First-principles data

LiAg2 (P-3m1), Cd substituting for Li, 1 in 9; PBE+D4 (remark: doubtful: it includes the strain energy of another functional's geometry); substitution energy: -0.2 eV
NbMoSSe3 (No. 156), As_Se (site 1 of 3), sublattice concentration 1/12; PBE+D3(BJ); substitution energy: 1.5 eV
ordered Hf0.25Zr0.75O2 (No. 25), vanadium on the zirconium site (site 2 of 2), sublattice concentration 1/6; r2SCAN meta-GGA (remark: doubtful); substitution energy: 3.8 eV
ordered Hf0.5Zr0.5SiO4 (No. 119), B_Si (site 1 of 2), sublattice concentration 1/6; SevenNet-0 (machine-learned potential); substitution energy: 3.5 eV
Zr2CSe (No. 166), Hf_Zr, sublattice concentration 1/14; AM05 (remark: doubtful: it includes the strain energy of another functional's geometry); substitution energy: 0.1 eV
zinc-blende GaN (F-43m), Ge substituting for Ga, 1 in 27; MACE-MPA-0+D3(BJ) (machine-learned potential); substitution energy: 0.8 eV
Hf3CN2 (No. 12), P_C, sublattice concentration 1/5; DFT (PBEsol); substitution energy: 1.8 eV
VIr3 (No. 139), Au_Ir (site 2 of 2), sublattice concentration 1/24; DFT-LDA (remark: doubtful: it includes the strain energy of another functional's geometry); substitution energy: 1.1 eV
AlBSb2 (No. 156), Sn_Sb (next to 1 Al and 3 B), sublattice concentration 1/18; DFT (PBE) (remark: doubtful: it includes the strain energy of another functional's geometry); substitution energy: 0.0 eV
ScHf5 (No. 189), Zr_Sc, sublattice concentration 1/6; r2SCAN meta-GGA (remark: doubtful: it includes the strain energy of another functional's geometry); substitution energy: 0.0 eV
bct In, Cd_In, sublattice concentration 1/27; DFT-LDA (remark: doubtful: it includes the strain energy of another functional's geometry); substitution energy: 0.2 eV
SiGe (P21), Sb substituting for Si (site 7 of 8), 1 in 16; DFT (PBE) (remark: doubtful); substitution energy: 0.9 eV